Calculated properties

Formula  System  Functional  Remark  Result
alpha-gallium nitride  Os on the Ga site, charge +3, spin 1, about C3v symmetry, nucleus: Ga with 4 N at 1.94 to 1.96 Å, 4.55 Å from the atom with the most spin, mean of 3 alike  r²SCAN on HSE06 geometries  the sign means little, as η is near 1  ⁶⁹Ga quadrupolar coupling constant CQ -5.93 MHz
monoclinic gallium oxide  Be on the Ga site complexed with Li at an interstitial site, charge +1, spin 1/2, on the Ga site with 4 O at a mean 1.84 Å, about Cs symmetry, nucleus: Ga with 5 O at 1.82 to 1.99 Å and 1 Li at 2.36 Å, 2.35 Å from the atom with the most spin  DD-PBE0 on HSE06 geometries  -  ⁶⁹Ga quadrupolar coupling constant CQ 5.87 MHz; atomic spin population (Voronoi partitioning) -0.001 electrons